Crystal; Symmetry; Theory; Volume [Å³/atom]
orthorhombic Ca2Y2O5 (calcium yttrium oxide); Pnma; r2SCAN; 13.9